DFT results

formula	case	method	adsorption energy (negative if bound) [eV]
acetone adsorbed on bare Cu2O(111)	coverage 0.81 per nm², intact	rev-vdW-DF2//r2SCAN+rVV10	-1.15
aniline adsorbed on bare α-Al2O3(0001)	coverage 0.73 per nm², intact	ωB97M-V//r2SCAN+rVV10	-2.32